Calculated properties

anti-CdCl2-type diyttrium carbide by a calculation of the electrons' pair interaction (RPA screening on LDA's bands) => Fermi-surface-averaged screened Coulomb interaction μ 0.54